GeSi2N4 in Pm by WC => calculated electronic band gap 3.48 eV
WMo3O12 in Pm, biaxially strained by -1.2% in the (001) plane by DFT-LDA => calculated electronic band gap 1.09 eV